Crystal; Symmetry; Method; Enthalpy of formation [eV per atom]
Al₄Ir₆VTa; I4/mmm; HSE06 hybrid DFT; -1.03